SrZn4Cu (space group Cmmm) by DFT (r2SCAN) (remark: doubtful) => energy of mixing from SrCu5 and SrZn5 in the P6/mmm structure -11.31 meV/atom